| compound | system | functional | remark | s contribution to the local spin moment in the PAW sphere [electrons] |
|---|---|---|---|---|
| amorphous InGaZnO4 of low density (5.53 g/cm³) | H atom (neighbours Ga at 1.58 Å (which has 3 O); nearest O at 2.44 and 2.61 Å) at an O vacancy holding one H (charge 0; as H on metal; the missing O was bonded to 1 In, 2 Ga and 1 Zn; nearest metals Ga at 1.8 Å, In at 2.5 Å, Ga at 2.6 Å, Zn at 2.6 Å and Zn at 3.3 Å) | r²SCAN | a learned potential made the glass; it may ionize in a larger cell; this form is never the stable one in HSE06 | 0.004 |